{"compound": "rhombohedral aluminum carbide", "method": "LDA (VWN)", "calculated band gap E_g [eV]": 1.34, "measured": "band gap = 3.0 eV (approximate value)"}
{"compound": "AlTeS", "space_group": "P21/c", "system": "constrained to the InTeS lattice", "method": "LDA", "calculated band gap E_g [eV]": 0.00}
{"compound": "SrCaIrAuIn4", "space_group": "P1", "system": "+2% biaxial strain in the (001) plane", "method": "HSE06", "calculated band gap E_g [eV]": 0.00}
{"compound": "KLaTi2O6", "space_group": "Amm2", "system": "initial space group Amm2", "method": "B3LYP", "calculated band gap E_g [eV]": 3.72}
{"compound": "Y2IrPd3", "space_group": "R-3m", "system": "pressurized to 8 GPa", "method": "HISS", "calculated band gap E_g [eV]": 0.00}
{"compound": "KLiWO4 (lithium potassium tungstate)", "space_group": "I-4", "method": "GW (G₀W₀@HSE06)", "calculated band gap E_g [eV]": 7.69}
{"compound": "Hf3PtSe8", "space_group": "P1", "system": "Cm ordering", "method": "HSE06+D3(BJ)", "remark": "doubtful: a label or description may not fit the structure that was computed", "calculated band gap E_g [eV]": 0.76}
{"compound": "CdMg3O4", "space_group": "Pmm2", "method": "HSE03", "calculated band gap E_g [eV]": 3.03}
{"compound": "PbCl2F", "space_group": "I4/mmm", "method": "GW (G₀W₀@HSE06)", "calculated band gap E_g [eV]": 2.72}
{"compound": "TaPd6Al", "space_group": "P4/mmm", "method": "HSE12s", "calculated band gap E_g [eV]": 0.00}
{"compound": "PuPt", "space_group": "Pm-3m", "method": "PBEsol+SOC", "calculated band gap E_g [eV]": 0.00}
{"compound": "Ge2Sb4SeTe7", "space_group": "Pm", "system": "applied [010]–[001] shear of +1.12%", "method": "evGW@r2SCAN", "remark": "doubtful", "calculated band gap E_g [eV]": 0.41}
{"compound": "KBaI2Br", "space_group": "P4/mmm", "system": "pressurized to 1.5 GPa", "method": "BLYP+D3", "calculated band gap E_g [eV]": 3.25}
{"compound": "NbAgGe2", "space_group": "P4/nmm", "method": "r2SCAN", "calculated band gap E_g [eV]": 0.00}
{"compound": "HfPt2Se5Te", "space_group": "P3m1", "system": "biaxial ε_∥ = +0.75%, (0001) plane", "method": "HSE12s+SOC", "calculated band gap E_g [eV]": 0.00}
{"compound": "Ca4Mg2As2BiSb", "space_group": "Cm", "system": "+1% axial strain in the [001] direction", "method": "PBEsol", "calculated band gap E_g [eV]": 0.85}
{"compound": "Cd5HgS3TeSe2", "space_group": "Cm", "system": "-2.4% biaxial strain in the (001) plane", "method": "HSE06", "calculated band gap E_g [eV]": 0.99}
{"compound": "TiCo", "space_group": "Pm-3m", "system": "biaxial ε_∥ = -1%, (110) plane", "method": "rev-vdW-DF2", "calculated band gap E_g [eV]": 0.00, "measured": "unstrained TiCo (Pm-3m): band gap = 0 eV (a metal, no gap)"}
{"compound": "Na2Te5", "space_group": "C2/m", "method": "HSE06", "calculated band gap E_g [eV]": 0.49}
{"compound": "Pt2Al", "space_group": "Pnma", "system": "+2.4% biaxial strain in the (010) plane", "method": "HSE06", "calculated band gap E_g [eV]": 0.00}
{"compound": "BaSrCo4P8", "space_group": "P4/mmm", "system": "biaxially strained by +3% in the (001) plane, cell otherwise fixed", "method": "r2SCAN", "calculated band gap E_g [eV]": 0.00}
{"compound": "ZrMoWO8", "space_group": "Cm", "system": "pressurized to 3 GPa", "method": "evGW@r2SCAN", "calculated band gap E_g [eV]": 5.46}
{"compound": "MgNb5O12", "space_group": "C2", "method": "HSE06", "remark": "doubtful: a missing or small moment may come from starting with too little spin, or none", "calculated band gap E_g [eV]": 0.00}
{"compound": "BaMgAg5P2", "space_group": "P4/mmm", "method": "PBEsol", "calculated band gap E_g [eV]": 0.00}